First-principles data

[DFT-PBEsol] HfZr4O10 (R-3m, rhombohedral): ΔE_f = -3.5 eV per atom
[DFT-PBE] SnGeSb4Te8 (Cm, monoclinic) (remark: doubtful: it includes the strain energy of another functional's geometry): ΔE_f = 0.0 eV per atom